First-principles data

Formula & Space group & Case & Functional & Remark & Result \\
\hline
Mg-Au-Sn compound Mg$_2$Au$_4$Sn & C2/m & Ga-on-Au substitution (Ga$_{\mathrm{Au}}$) (next to 8 Au and 6 Mg), 1/24 substitution & HSE12 & - & density of states within about 0.4 eV of the Fermi level 0.205 states/eV per atom \\
potassium vanadium chloride KVCl$_6$ & F$\bar{4}$3m & neutral K vacancy (Vac$_{\mathrm{K}}$), supercell size: 32 atoms & r2SCAN+rVV10 & - & theoretical widest gap near the Fermi level 0.813 eV; theoretical gap between filled and empty levels 0.000 eV \\
La-Pd-Ga compound LaPd$_2$Ga & P6$_3$/mmc & (10$\bar{1}$0) surface, 11.4 Å thick film & r²SCAN & - & density of states within about 0.2 eV of the Fermi level 0.552 states/eV per atom \\
Hf-Au-Ag compound HfAuAg & P4/mmm & (110) surface, 7.5 Å thick film & HSE06 & - & theoretical band gap 0.00 eV \\
Zr3AlN & Cmcm & Sc substituting for Zr (15-fold site), 1 in 18 & r²SCAN & - & lattice constant a 3.369 Å; lattice constant b 11.54 Å; lattice constant c 8.990 Å; mean distance from the doped site to its 2 nearest neighbours 2.248 Å; change in volume per atom -0.044 % \\
indium aluminum phosphide In$_2$Al$_3$P$_5$ & C2 & - & PBEsol & - & lattice constant a 12.56 Å; lattice constant b 5.629 Å; lattice constant c 8.881 Å; density 3.477 g/cm³; mean distance to the nearest neighbour 2.401 Å; β of the conventional cell 134.9 ° \\
Ta4SiSe8 & F-43m & - & r²SCAN & - & volume 21.6 Å³/atom \\
W3VS7Se & P3m1 & neutral W vacancy (site 3 of 3), 36-atom cell & r2SCAN+D3(BJ) & - & mean outward shift of the defect site's first shell of neighbours -0.012 Å; largest shift of a host atom 0.138 Å \\
strontium palladium phosphide SrPdP & I4$_1$md & O-on-P substitution (O$_{\mathrm{P}}$), 1/10 substitution & HSE06 & - & density of states within about 0.4 eV of the Fermi level 0.331 states/eV per atom \\
V5S8 & C2/m & Cr substituting for V (site 3 of 3), 1 in 10 & PBEsol & - & substitution energy 0.89 eV \\
IScTe & Pmmn & isolated sheet, 2-layer slab & LDA & - & electron affinity 4.72 eV \\
silver mercury indium sulfide AgHg$_2$InS$_4$ & Cm & Sb-on-Hg substitution (Sb$_{\mathrm{Hg}}$) (site 1 of 2), 1/8 substitution & HSE06 & - & theoretical widest gap near the Fermi level 0.860 eV; theoretical gap between filled and empty levels 0.000 eV \\
calcium iridium palladium germanide Ca$_2$Ir$_3$PdGe$_4$ & P$\bar{4}$m2 & neutral native Ge interstitial (Ge$_{\mathrm{i}}$), supercell size: 30 atoms & PBEsol & - & density of states within about 0.4 eV of the Fermi level 0.467 states/eV per atom \\
P$_3$SbY$_4$ & Cmmm & - & MS-B86bl & - & density of states within about 0.4 eV of the Fermi level 0.121 states/eV per atom \\
lanthanum rhodium phosphide LaRh$_2$P$_2$ & P4/nmm & - & r2SCAN+SOC & - & density of states within about 0.2 eV of the Fermi level 0.549 states/eV per atom \\
P$_3$Se$_2$TeY$_6$ & P$\bar{1}$ & Cl-on-P substitution (Cl$_{\mathrm{P}}$) (site 2 of 2), 1/9 substitution & HSE06 & - & substitution energy 1.25 eV \\
Sc-Ti compound ScTi$_3$ & Cmcm & - & PBEsol & - & formation energy 0.05 eV/atom \\
VW3Cr2B4 & C2 & neutral W vacancy (site 1 of 2), 30-atom cell & rev-vdW-DF2 & - & density of states within about 0.4 eV of the Fermi level 0.471 states/eV per atom \\
TiGeO4 & P21/c & (001) surface, 4.9 Å film & PBEsol+U & - & electron affinity 4.21 eV \\
Ta-Pd-Al compound Ta$_2$PdAl$_3$ & P6$_3$/mmc & (10$\bar{1}$0) surface, 8.9 Å thick film & EAM (force field) & - & surface energy 1.32 J/m2 \\
NOZr$_6$ & R$\bar{3}$ & S-on-N substitution (S$_{\mathrm{N}}$), 1/4 substitution & PBEsol & - & substitution energy 0.96 eV \\
Sc-Rh-Pd-Ga compound Sc$_4$RhPd$_2$Ga & R$\bar{3}$m & - & r²SCAN & - & volume 17.8 Å³/atom \\
AsHfPTi & P$\bar{6}$m2 & Si-on-As substitution (Si$_{\mathrm{As}}$) (next to 6 Hf), 12.5% Si-doped & LDA & - & density of states within about 0.4 eV of the Fermi level 0.382 states/eV per atom \\
chromium tantalum carbide CrTaC$_2$ & R$\bar{3}$m & Mn-on-Cr substitution (Mn$_{\mathrm{Cr}}$), 25% Mn-doped & PBEsol & - & density of states within about 0.4 eV of the Fermi level 0.512 states/eV per atom; spin polarisation near the Fermi level 21.94 %; net spin moment of the cell 6.658 μB; largest spin moment on one atom 1.880 μB \\
Cu$_4$MoO$_{10}$S & Cm & - & vdW-DF-C09 & doubtful: it includes the strain energy of another functional's geometry & formation energy -1.15 eV/atom \\
GaInSSe & P3m1 & isolated sheet, 2-layer slab & HISS & - & theoretical smallest direct gap 2.417 eV; hole mass (harmonic mean over directions) 4.053 m_e \\
Dy-Pt-Ga compound DyPtGa & Pnma & - & r²SCAN & - & magnetic moment 1.63 μB/atom \\
Ta3Cr2Mn & Cmmm & - & mBEEF & doubtful: it includes the strain energy of another functional's geometry & formation energy 0.00 eV/atom \\
Mo2VReS8 & Imm2 & - & r2SCAN+D3(BJ) & - & electron effective mass 0.72 m_e \\
ilmenite CdO$_3$Sn & - & vanadium-on-Sn substitution, 1/8 substitution & DD-RSH-CAM & - & theoretical gap between filled and empty levels 3.748 eV; net spin moment of the cell 1 μB; largest spin moment on one atom 0.892 μB \\
AlAs$_2$B$_2$P(100) slab & Imm2 & 7.0 Å thick film & r²SCAN & - & ionization potential 5.62 eV \\
CrCsP$_2$S$_7$ & C2 & As-on-S substitution (As$_{\mathrm{S}}$) (site 1 of 4), 1/28 substitution & r²SCAN & doubtful & net spin moment of the cell 11 μB \\